Simulation summary

| compound | symmetry | theory | net magnetic moment [μB/atom] |
|---|---|---|---|
| Be2Si2As3P | C2 | r2SCAN | 0.0 |